First-principles data

- MnRe2O8 (P-3m1, No. 164): PBEsol+DMFT (remark: not the ground state) largest lasting moment of a d shell in the paramagnet 4.748 μB, largest instantaneous moment of a d shell 4.775 μB
- WMnFeZn (F-43m, No. 216): PBEsol+DMFT largest lasting moment of a d shell in the paramagnet 0.754 μB, largest instantaneous moment of a d shell 2.025 μB, mass enhancement of the quasiparticles 1.617
- TiCoGe (P-62m, No. 189), at a pressure of 10 GPa: PBEsol+DMFT largest lasting moment of a d shell in the paramagnet 0.248 μB, largest instantaneous moment of a d shell 1.613 μB, mass enhancement of the quasiparticles 1.371
- NbTiCo10 (P312, No. 149), at a pressure of 1.5 GPa: PBEsol+DMFT largest lasting moment of a d shell in the paramagnet 0.559 μB, largest instantaneous moment of a d shell 1.733 μB, mass enhancement of the quasiparticles 1.742
- MoN (Pnma): PBEsol+DMFT largest lasting moment of a d shell in the paramagnet 0.086 μB, largest instantaneous moment of a d shell 1.654 μB, mass enhancement of the quasiparticles 1.118
- Mn5Fe2Co3 (P4/mmm, No. 123), (100)-plane biaxial strain: +2%: PBEsol+DMFT largest lasting moment of a d shell in the paramagnet 3.123 μB, largest instantaneous moment of a d shell 3.383 μB
- Fe2P2O7 (P2_1/c, No. 14): PBEsol+DMFT largest lasting moment of a d shell in the paramagnet 3.876 μB, largest instantaneous moment of a d shell 3.892 μB
- Pd6Cu (C2/m): PBEsol+DMFT largest lasting moment of a d shell in the paramagnet 0.110 μB, largest instantaneous moment of a d shell 0.707 μB, mass enhancement of the quasiparticles 1.204
- Mo3Se4 (R-3m, No. 166), fixed Bi3Se4 cell: PBEsol+DMFT largest lasting moment of a d shell in the paramagnet 0.396 μB, largest instantaneous moment of a d shell 1.794 μB, mass enhancement of the quasiparticles 1.236
- Fe5Sn2Si (Cmmm, No. 65), -1.5% axial strain in the [010] direction: PBEsol+DMFT (remark: not the ground state) largest lasting moment of a d shell in the paramagnet 2.273 μB, largest instantaneous moment of a d shell 2.550 μB, mass enhancement of the quasiparticles 2.066
- CrNi2Sn (Pm-3m): PBEsol+DMFT (remark: not the ground state) largest lasting moment of a d shell in the paramagnet 3.386 μB, largest instantaneous moment of a d shell 3.649 μB
- C12H14MnN4O14 (P-1, No. 2), at a pressure of 0.5 GPa: PBEsol+DMFT largest lasting moment of a d shell in the paramagnet 4.741 μB, largest instantaneous moment of a d shell 4.768 μB
- SnTa2TiO8 (P2/m), at 7.5 GPa: PBEsol+DMFT largest lasting moment of a d shell in the paramagnet 0.856 μB, largest instantaneous moment of a d shell 1.344 μB
- Pt4Ni5 (I4/mmm, No. 139): PBEsol+DMFT largest lasting moment of a d shell in the paramagnet 0.352 μB, largest instantaneous moment of a d shell 1.061 μB, mass enhancement of the quasiparticles 1.746
- FeMo4CoAl6 (Amm2, No. 38): PBEsol+DMFT largest lasting moment of a d shell in the paramagnet 0.607 μB, largest instantaneous moment of a d shell 1.839 μB, mass enhancement of the quasiparticles 1.328
- MnFe2Pt2Co5 (P4/mmm): PBEsol+DMFT largest lasting moment of a d shell in the paramagnet 3.520 μB, largest instantaneous moment of a d shell 3.690 μB